Within r2SCAN ΔSCF on r2SCAN+rVV10 geometries, a W atom (bonded to 6 C, and to 2 Co of the surface) of intact adsorbed W(CO)6 on bare Co(0001) slab (surface coverage 1.19 nm⁻²) (remark: its lab check passed, but had no case like this; its calibration, in a metal, may not carry over; at best metastable, as a reacted form is lower; less sure for a transition metal in a compound) is found to have a W 4f7/2 binding energy (referenced to the Fermi level, calibrated to one measured line) of 31.11 eV.
Within r2SCAN ΔSCF on r2SCAN+rVV10 geometries, a surface W atom (bonded to 10 W, and to O of the adsorbate; 0.3 Å above the adsorbate-free surface's top heavy atom) beside intact adsorbed O2 on bare W(110) (coverage 0.88 per nm²) (remark: its lab check passed, but had no case like this; at best metastable, as a reacted form is lower) is found to have a W 4f7/2 binding energy (referenced to the Fermi level, calibrated to one measured line) of 31.56 eV, a W 4f7/2 binding energy shift relative to the substrate peak of 0.17 eV, a W 4f7/2 XPS shift due to initial-state effects, measured from the substrate's own peak of 0.18 eV and a final-state term of ΔEB(W 4f7/2) relative to the substrate peak of -0.01 eV.
Within r2SCAN ΔSCF on r2SCAN+rVV10 geometries, a W atom (in Cl4W; bonded to 4 Cl, and to 3 Cu of the surface) of the adsorbed product of the step WCl5 → WCl4* + Cl* on bare Cu(100) (coverage 0.99 per nm²) (remark: its lab check passed, but had no case like this; may be in another magnetic state; its calibration, in a metal, may not carry over; the product may have lower forms; less sure for a transition metal in a compound) is found to have a W 4f7/2 binding energy (referenced to the Fermi level, calibrated to one measured line) of 31.32 eV.
Within RPBE ΔSCF on r2SCAN+rVV10 geometries, a W atom (bonded to 5 Cl, and to 4 Al of the surface) of intact adsorbed WCl5 on bare Al(111) (coverage 0.91 per nm²) (remark: its lab check passed, but had no case like this; may be in another magnetic state; its calibration, in a metal, may not carry over; less sure for a transition metal in a compound) is found to have a W 4f7/2 binding energy (referenced to the Fermi level, calibrated to one measured line) of 31.55 eV.